DFT results

orthorhombic ordered Mg$_{0.5}$Zn$_{0.5}$Br$_2$ in #65; PBEsol+D3(BJ); ΔH$_f$ -1.37 eV/atom
VMoN2 in P-6m2; LDA (remark: doubtful: it includes the strain energy of another functional's geometry); ΔH$_f$ -1.04 eV/atom
rhombohedral ordered In$_{0.5}$Ga$_{0.5}$Te in #160; MACE-MPA-0+D3(BJ) (machine-learned potential); ΔH$_f$ -0.30 eV/atom
monoclinic ordered Sc$_{0.75}$In$_{0.25}$N in #12, C2/m order with 46% unlike pairs; PBEsol; ΔH$_f$ -1.73 eV/atom